Simulation summary

According to r²SCAN, tetragonal PdGaAl4 [No. 141] has an average volume of palladium atoms by Bader partitioning of 36.0 Å^3, an average volume of gallium atoms by Bader partitioning of 30.9 Å^3 and an average volume of aluminum atoms by Bader partitioning of 9.6 Å^3.
At the r²SCAN level, tetragonal YBi(PO4)2 [No. 119] shows an average volume of yttrium atoms by Bader partitioning of 12.1 Å^3, an average volume of bismuth atoms by Bader partitioning of 15.6 Å^3, an average volume of phosphorus atoms by Bader partitioning of 2.8 Å^3 and an average volume of oxygen atoms by Bader partitioning of 14.6 Å^3.
According to r²SCAN+rVV10, monoclinic C2H4BrN3 [No. 14] has an average volume of carbon atoms by Bader partitioning of 8.5 Å^3, an average volume of hydrogen atoms by Bader partitioning of 4.0 Å^3, an average volume of nitrogen atoms by Bader partitioning of 13.9 Å^3 and an average volume of bromine atoms by Bader partitioning of 41.1 Å^3.
At the r²SCAN level, CsMgPO4 [P21/c] shows an average volume of cesium atoms by Bader partitioning of 36.6 Å^3, an average volume of magnesium atoms by Bader partitioning of 5.1 Å^3, an average volume of phosphorus atoms by Bader partitioning of 2.7 Å^3 and an average volume of oxygen atoms by Bader partitioning of 18.3 Å^3.
At the r²SCAN level, wolframite-type NaScW2O8 shows an average volume of sodium atoms by Bader partitioning of 8.1 Å^3, an average volume of scandium atoms by Bader partitioning of 8.5 Å^3, an average volume of tungsten atoms by Bader partitioning of 9.0 Å^3 and an average volume of oxygen atoms by Bader partitioning of 13.8 Å^3.
At the r²SCAN level, CaGe2O5 [P-1] shows an average volume of calcium atoms by Bader partitioning of 11.6 Å^3, an average volume of germanium atoms by Bader partitioning of 6.8 Å^3 and an average volume of oxygen atoms by Bader partitioning of 13.1 Å^3.
At the r²SCAN+rVV10 level, C15H16N2O2 [P-1] shows an average volume of carbon atoms by Bader partitioning of 10.3 Å^3, an average volume of hydrogen atoms by Bader partitioning of 5.8 Å^3, an average volume of oxygen atoms by Bader partitioning of 17.2 Å^3 and an average volume of nitrogen atoms by Bader partitioning of 15.5 Å^3.
According to r²SCAN, monoclinic Ba3Mg2Zn4 [No. 12] has an average volume of barium atoms by Bader partitioning of 34.3 Å^3, an average volume of magnesium atoms by Bader partitioning of 15.1 Å^3 and an average volume of zinc atoms by Bader partitioning of 36.3 Å^3.
According to r²SCAN, orthorhombic CaFeOSe [No. 62] has an average volume of calcium atoms by Bader partitioning of 13.2 Å^3, an average volume of iron atoms by Bader partitioning of 13.1 Å^3, an average volume of oxygen atoms by Bader partitioning of 14.9 Å^3 and an average volume of selenium atoms by Bader partitioning of 33.9 Å^3.
At the r²SCAN level, tetragonal Y2Al2Ge2C [No. 139] shows an average volume of yttrium atoms by Bader partitioning of 15.7 Å^3, an average volume of aluminum atoms by Bader partitioning of 6.5 Å^3, an average volume of germanium atoms by Bader partitioning of 32.1 Å^3 and an average volume of carbon atoms by Bader partitioning of 17.8 Å^3.
According to r²SCAN+U, triclinic K2Fe(TeO4)2·2H2O [No. 2] has an average volume of potassium atoms by Bader partitioning of 19.9 Å^3, an average volume of iron atoms by Bader partitioning of 9.7 Å^3, an average volume of hydrogen atoms by Bader partitioning of 1.8 Å^3, an average volume of tellurium atoms by Bader partitioning of 12.8 Å^3 and an average volume of oxygen atoms by Bader partitioning of 17.7 Å^3.
At the r²SCAN level, tetragonal ScZrFeRh [No. 99] shows an average volume of scandium atoms by Bader partitioning of 10.6 Å^3, an average volume of zirconium atoms by Bader partitioning of 13.6 Å^3, an average volume of iron atoms by Bader partitioning of 19.0 Å^3 and an average volume of rhodium atoms by Bader partitioning of 22.6 Å^3.
According to r²SCAN+rVV10, Ba3Ag3InTe6 [Cmc21] has an average volume of silver atoms by Bader partitioning of 20.8 Å^3, an average volume of barium atoms by Bader partitioning of 28.5 Å^3, an average volume of indium atoms by Bader partitioning of 23.7 Å^3 and an average volume of tellurium atoms by Bader partitioning of 42.8 Å^3.
At the r²SCAN level, Ba3Ga2Al4 [C2/m] shows an average volume of barium atoms by Bader partitioning of 30.3 Å^3, an average volume of gallium atoms by Bader partitioning of 34.0 Å^3 and an average volume of aluminum atoms by Bader partitioning of 25.6 Å^3.
At the r²SCAN+rVV10 level, C6H6ClN [P21/c] shows an average volume of carbon atoms by Bader partitioning of 10.0 Å^3, an average volume of hydrogen atoms by Bader partitioning of 6.2 Å^3, an average volume of nitrogen atoms by Bader partitioning of 15.8 Å^3 and an average volume of chlorine atoms by Bader partitioning of 29.2 Å^3.
At the r²SCAN level, orthorhombic CsSiH5 [No. 74] shows an average volume of cesium atoms by Bader partitioning of 37.0 Å^3, an average volume of silicon atoms by Bader partitioning of 5.3 Å^3 and an average volume of hydrogen atoms by Bader partitioning of 11.6 Å^3.
According to r²SCAN+rVV10, trigonal Ga2HfCl6 [No. 162] has an average volume of gallium atoms by Bader partitioning of 23.5 Å^3, an average volume of hafnium atoms by Bader partitioning of 11.6 Å^3 and an average volume of chlorine atoms by Bader partitioning of 31.7 Å^3.
According to r²SCAN+U, trigonal KSrCrF6 [No. 163] has an average volume of potassium atoms by Bader partitioning of 20.2 Å^3, an average volume of strontium atoms by Bader partitioning of 18.3 Å^3, an average volume of chromium atoms by Bader partitioning of 7.5 Å^3 and an average volume of fluorine atoms by Bader partitioning of 17.3 Å^3.
According to r²SCAN, monoclinic PuZrN2Te [No. 11] has an average volume of plutonium atoms by Bader partitioning of 18.7 Å^3, an average volume of zirconium atoms by Bader partitioning of 12.6 Å^3, an average volume of nitrogen atoms by Bader partitioning of 13.5 Å^3 and an average volume of tellurium atoms by Bader partitioning of 39.5 Å^3.
According to r²SCAN+rVV10, orthorhombic La7Fe2Bi3 [No. 65] has an average volume of lanthanum atoms by Bader partitioning of 25.4 Å^3, an average volume of iron atoms by Bader partitioning of 18.2 Å^3 and an average volume of bismuth atoms by Bader partitioning of 45.8 Å^3.
At the r²SCAN+rVV10 level, monoclinic ordered Ba0.25Sr0.5Ca0.25Se [No. 10] shows an average volume of barium atoms by Bader partitioning of 26.4 Å^3, an average volume of strontium atoms by Bader partitioning of 19.7 Å^3, an average volume of calcium atoms by Bader partitioning of 15.1 Å^3 and an average volume of selenium atoms by Bader partitioning of 41.3 Å^3.
According to r²SCAN, tetragonal CoCu2Al3 [No. 123] has an average volume of cobalt atoms by Bader partitioning of 18.9 Å^3, an average volume of copper atoms by Bader partitioning of 17.5 Å^3 and an average volume of aluminum atoms by Bader partitioning of 6.8 Å^3.
At the r²SCAN level, monoclinic Sr2CaF7 [No. 12] shows an average volume of strontium atoms by Bader partitioning of 15.6 Å^3, an average volume of calcium atoms by Bader partitioning of 11.8 Å^3 and an average volume of fluorine atoms by Bader partitioning of 13.9 Å^3.
At the r²SCAN level, cubic YScGa4 [No. 216] shows an average volume of yttrium atoms by Bader partitioning of 16.5 Å^3, an average volume of scandium atoms by Bader partitioning of 13.3 Å^3 and an average volume of gallium atoms by Bader partitioning of 20.1 Å^3.